[RPBE] adsorbed Rh atom on the Si termination of B20 RhSi(110), lowest-energy termination, no surface reconstruction (remark: the same calculation in r2SCAN missed its lab check on pure metals' adatoms; a lower path may exist; uses lower magnetic states in which it wasn't relaxed): hopping barrier across [001] = 1.21 eV, activation energy Q for diffusion transverse to [001], formation plus migration, at exact stoichiometry and 300 °C = 2.18 eV
[PBEsol (partly with r2SCAN force constants) + T-matrix and Boltzmann transport] β-SiC, Fe_C, q = +1, S = 1/2, Fe displaced into an interstitial-vacancy-like configuration, defect density 1e20 cm⁻³, without electron-phonon scattering (remark: the same calculation in r2SCAN missed its lab check on dopants that give free carriers; the defect's scattering is probably a little low; leaves out scattering by the defect's spin or reorientation; may not be converged in the phonon mesh; from a small supercell, whose images affect the defect strongly; rough, as it relaxed to another structure than r2SCAN's; that move may be an artifact of one k-point; sensitive to a small gap between the defect's levels): reduction in lattice thermal conductivity at room temperature = 69 %, added lattice thermal resistivity Δ(1/κ_L) at room temperature = 4.5 m K/kW
[rev-vdW-DF2] reaction Ir(MeCp)(cod)* → Ir(cyclo[C(CH2)CHCHCHCH])(cod)* + H* on Ir(111) precovered with 1.2 (MeCp) per nm², 1.61 nm² cell, cod: 1,5-cyclooctadiene (remark: this method missed its lab check on clean surfaces' barriers; any barrier to entering the layer is left out): E_a,app (from the gas-phase reactant) = -0.29 eV
[HSE06] bixbyite In2O3 (space group Ia-3), Fe on In's site, charge +1, spin 2, on the In site with 6 O at a mean 2.19 Å, about C2 symmetry: net unpaired spin on all iron atoms combined = 3.77 electrons, net unpaired spin on all indium atoms combined = 0.04 electrons, net unpaired spin on all oxygen atoms combined = 0.19 electrons
[HSE06-D3(BJ)//r2SCAN+rVV10] HfF4(100), reaction Hf* + F* + CF3COOH(g) → Hf(CF3COO)* + HF(g) at a top Hf atom (originally bonded to 6 F), 1.52 nm² cell (remark: not checked against measurements): reaction energy of the ligand's uptake = -0.09 eV
[r2SCAN+rVV10] rutile TiO₂ with 1 Ti replaced by Ba and 2 by Ta in a supercell of 16 formula units, lowest-energy configuration found, relaxed to zero stress, space group P1, parent rutile axes with a ≤ b (remark: not checked against measurements; the rutile cell is partly reconstructed; the rutile cell can't hold a distortion that may lower it): lattice parameter along the a axis = 4.663 Å, cell parameter along the b axis = 4.694 Å, c lattice parameter = 3.044 Å, formula unit volume V_fu = 33.29 Å³, max. cell-angle deviation from 90° = 1.8 degrees
[PBEsol] a-Ta₄₈Si₁₂N₄₀, quenched from the melt (remark: a learned potential made the glass): shortest d(Si–Si) = 2.22 Å, separation of the closest Si–N pair = 1.77 Å, separation of the closest Si–Ta pair = 2.42 Å, shortest d(N–N) = 2.31 Å, separation of the closest N–Ta pair = 1.92 Å, shortest d(Ta–Ta) = 2.66 Å
[r2SCAN] cubic SiC (3C, F-43m) with 3.7% of the carbon atoms replaced by tin (1.8×10²¹ cm⁻³), periodic dopants in the neutral charge state, lattice vectors of the r2SCAN-relaxed undoped host (remark: not checked against measurements): average linear lattice strain if the cell were allowed to relax = 1.473 %, linear lattice strain per unit dopant concentration = 8.22 Å³, calculated lattice-strain contribution to the doping-induced band gap change = 0.029 eV
[r2SCAN ΔSCF on r2SCAN+rVV10 geometries] pristine surface of amorphous InGaZnO₄, N atom (in C2H6N; bonded to 2 C, and to Ga of the surface) of reacted ZrCp(NMe2)3 (split into C9H17N2Zr (on O and Zn) and C2H6N (on Ga)), coverage = 0.86/nm2 (remark: its lab check passed, but had no case like this; one small patch, and a learned potential made the glass; other products may be lower): nitrogen 1s ionisation energy referred to the adsorbate-free surface's vacuum level after calibration against a single measured line = 403.80 eV
[rev-vdW-DF2//r2SCAN+rVV10] H:Ge(001)-2×1 with one As atom paired with the first atom in its dimer, reaction H* + H* → H2(g) (recombinative desorption) at neighbouring atoms of two dimers in one row (Ge-H and Ge-H), As not H-terminated, 2.56 nm² slab cell (remark: r2SCAN+rVV10 missed its lab check on barriers): barrier height = 1.32 eV, E_b,rev referenced to the adsorbed products = 0.30 eV
[rev-vdW-DF2//r2SCAN+rVV10] bare TiSi₂ (C54) (001), full inhibitor layer of butylphosphonic acid (bound by BuPO3H2 → PC4H10O3* + H*), 1.57 nm² surface unit cell, packing density 3.8 molecules/nm² (remark: r2SCAN+rVV10 missed its lab check on layers' densities and losses; sensitive to the site; the slab has a lower form): mean reaction energy, ΔE_rxn, per molecule = -2.89 eV, reaction energy for returning the most weakly bound molecule to the layer = -2.20 eV
[r2SCAN+rVV10] antipolar orthorhombic (Pbca) Hf0.5Zr0.5O2 with Bi on 18.8% of the cation sites and compensating vacancies on 4.69% of the O sites, stress-free, one quasi-random Hf13Zr13Bi6O61 cell (remark: not checked against measurements): total energy difference with respect to the polar Pca2_1 polymorph = 2.1 meV per formula unit
[PBE0-D3(BJ)//ωB97X-D3(BJ)] gas-phase dissociation SiHMeCl → SiHCl + CH3 (remark: not checked against measurements): BDE(0 K) = 2.61 eV
[r2SCAN] ordered Hf₀.₅Zr₀.₅O₂ (space group Pc), Hᵢ-Hᵢ, polar orthorhombic phase, Hf and Zr in alternate (001) planes, charge 0, C1 symmetry, local vibrational mode: the 4th highest of 4, mainly a rattling of the whole H2 molecule: modal KE fraction on the other defect H = 0.55, fraction of the mode's kinetic energy on one of the two H atoms of the defect = 0.35
[PBE0-D3(BJ)//ωB97X-D3(BJ)] the gas-phase dissociative ionization e⁻ + Rh(allyl)(CO)2 → Rh(CO)2 + allyl⁺ + 2 e⁻ (remark: not checked against measurements): thermochemical threshold at 0 K = 11.36 eV
[r2SCAN] amorphous In-Ga-Zn oxide (In:Ga:Zn = 1:3:6), O atom (bonded to 4 Zn; 3.12 Å from the defect) at an O vacancy (charge 0; the missing O was bonded to 1 Ga and 3 Zn; nearest metals Zn at 1.4 Å, Zn at 1.6 Å, Zn at 2.0 Å, Ga at 2.5 Å and Zn at 2.9 Å) (remark: such values missed their lab check; a learned potential made the glass): ¹⁷O quadrupole coupling constant (C_Q) = 1.53 MHz, EFG asymmetry parameter η = 0.87
[r2SCAN+rVV10] lutetium-doped tetragonal Hf₀.₅Zr₀.₅O₂ (space group P42/nmc) with Lu on 6.25% of its cation sites and compensating vacancies on 1.56% of its O sites, relaxed lattice parameters and positions (zero stress), one Hf₁₅Zr₁₅Lu₂O₆₃ SQS, no configurational averaging (remark: not checked against measurements): shortest edge length of the pseudo-cubic unit cell = 5.075 Å, pseudocubic lattice parameter b_pc, with a_pc ≤ b_pc ≤ c_pc = 5.080 Å, max(a_pc, b_pc, c_pc) = 5.163 Å
[ωB97M-V/SMD//B3LYP-D4] second transition state in the aqueous cleavage of the Si-O bond of Si(NH2)3-OSiH3 (a cluster model of silicon oxynitride) by HF, 3 further explicit waters, etchant at 1 mol/L, associative path; at this point: 2 H transfers: Si(central)–O(leaving) Wiberg index = 0.59, intrinsic atomic orbital partial charge on the central silicon atom = 1.77 e, q_IAO(leaving O) = -1.03 e
[optB88-vdW//rev-vdW-DF2] reaction Ru(C2H5)Cp(CO)2* → Ru(cyclo[CCHCHCHCH])(C2H5)(CO)2* + H* on Ru(0001) precovered with 5.0 C2H5 per nm², slab cell with a surface area of 1.59 nm² (remark: the same calculation in rev-vdW-DF2 missed its lab check on clean surfaces' barriers; the layer rearranges into a higher form than its reference, and a lower one may exist; the search may have missed a lower arrangement of the layer; it binds differently on the clean surface): ΔE_TS relative to the clean surface (gas-phase reference for both) = 1.67 eV
[HSE06 on r2SCAN+rVV10 geometries] ilmenite polymorph of AgNbO₃, unstressed R3̄ structure (remark: not checked against measurements; the ilmenite-type cell's phonons weren't tested): calculated band gap = 4.01 eV
[transition-state theory on rev-vdW-DF2//r2SCAN+rVV10] bare W(110), trimethylaluminium adsorbed, 1.13 nm² cell, gas at 10 Pa (remark: this method missed its lab check on desorption): log10 of the equilibrium fractional coverage by the intact molecule at 250 °C, ignoring reactions = 0.0
[r2SCAN+rVV10] brookite-phase TiO₂ with 1 zinc substituted for titanium and 1 oxygen vacancy for every 16 formula units, most stable configuration found, fully relaxed cell, P1 symmetry (remark: not checked against measurements; the brookite cell's phonons weren't tested): smallest lattice constant = 5.149 Å, middle lattice parameter = 5.448 Å, longest unit-cell edge = 9.170 Å, formula unit volume V_fu = 32.15 Å³, max. displacement from ideal site = 0.24 Å
[scalar-relativistic r2SCAN] pair of neutral Rb and Tl atoms in vacuum, lowest-energy state found, separate α and β spatial orbitals: expectation value of the total spin-squared operator S² at r = 2.4 Å = 2.01, expectation value of the total spin-squared operator S² at r = 2.6 Å = 2.01, expectation value of the total spin-squared operator S² at r = 2.8 Å = 2.01, expectation value of the total spin-squared operator S² at r = 3 Å = 2.01
[ωB97M-V//ωB97X-D3(BJ)] gas-phase dissociative electron attachment e⁻ + EtNH2 → NH2CH2CH2⁻ + H, parent molecule: ethylamine (remark: not checked against measurements): thermochemical threshold at 0 K = 4.05 eV
[r2SCAN+rVV10] surface site with coordination number 5 on α-AlF₃(011̄2), top Al atom (originally bonded to 5 F) carrying 2 CH3 (the surface has 2 F fewer), 1.92 nm² slab cell: Bader charge on Al = 2.54 e, Q_Bader(ligands, total) = -1.46 e, outward shift of the Al atom = 1.19 Å, shortest Al–surface bond length = 1.75 Å, no. of Al-surface bonds left = 3
[r2SCAN+rVV10] wurtzite Al0.67Sc0.33N with Zn on 6.25% of the cation sites and compensating vacancies on 2.08% of the N sites, stress-free, one quasi-random Al29Sc16Zn3N47 cell, single domain (remark: not checked against measurements): elastic constant C11 = 287 GPa, elastic constant C12 = 141 GPa, elastic constant C13 = 126 GPa, elastic constant C33 = 197 GPa, elastic constant C44 = 90 GPa
[PBEsol] supported Ag_4 cluster on bare c-TaN(100) with a distorted substrate, most favorable adsorption geometry found, cluster unreacted with the surface (remark: the same calculation in r2SCAN+rVV10 missed its lab check; a soft, vacancy-free slab, unlike the real crystal): −E_form per atom of the adsorbed cluster, relative to isolated adatoms (positive = stable) = 0.43 eV, E_(N−1) + E_1 − E_N (adsorbed clusters and isolated adatom) = 0.77 eV, E/atom above the bulk metal = 0.73 eV, mean adsorption energy per atom relative to free atoms (positive = exothermic) = 2.36 eV, binding energy relative to separate adsorbed clusters of 2 and 2 atoms (positive if bound) = 0.92 eV
[HSE06] SiO₂/Si(110), Si atom (bonded to 1 H at 1.52 Å, 1 O at 1.72 Å and 3 Si at 2.36 to 2.43 Å; bonded to the added H; 0.5 Å into the Si from the interface) at interstitial H (charge -1; 0.1 Å into the Si from the interface) in a stack (remark: one small model of the interface): ground-state intrinsic atomic orbital charge q_IAO of Si = 0.48 e
[B2GP-PLYP-D3(BJ)//ωB97X-D3(BJ)] dissociative ionization of gaseous NbO(OH)₂ into Nb(OH)₂ + O⁺ + 2 e⁻ by electron impact (remark: not checked against measurements): thermochemical threshold at 0 K = 21.06 eV
[HSE06-D3//r2SCAN+rVV10] adsorbed HfCl₄ on Si(111):F with every surface Si site bearing one F, coverage 0.87 per nm², reacted: split into HfFCl3 (with F from the surface, on F) and Cl (on Si), 1 Hf-Cl bond opened (remark: not checked against measurements; an idealized termination; other products may be lower): reactive adsorption energy from the gas (negative if exothermic) = -0.55 eV
[PBEsol] monoclinic (P21/c) HfO2 with Zr on 75% of the cation sites, with the dopants filling adjacent cation planes in turn, normal to the polar phase's b axis, stress-free, Zr24Hf8O64 cell: shortest edge length of the pseudo-cubic unit cell = 5.120 Å, pseudocubic lattice parameter b_pc, with a_pc ≤ b_pc ≤ c_pc = 5.202 Å, max(a_pc, b_pc, c_pc) = 5.289 Å
[r2SCAN-D4//ωB97X-D3(BJ)] the gas-phase dissociative ionization e⁻ + SiHEt2 → SiHEt⁺ + C2H5 + 2 e⁻ (remark: not checked against measurements): thermochemical threshold at 0 K = 10.40 eV